DFT results

At the r2SCAN level, orthorhombic Pd2PtAg [Cmmm, orthorhombic] shows a width of the hyperbolic frequency range of 0.00 eV.
According to r2SCAN, orthorhombic Ni3P [Pnma, orthorhombic] has a width of the hyperbolic frequency range of 0.00 eV.